Calculated properties

Ca8In2Si (calcium indium silicide) (No. 71)
functional: DFT (r2SCAN)
states at the Fermi level: 0.31 per eV per atom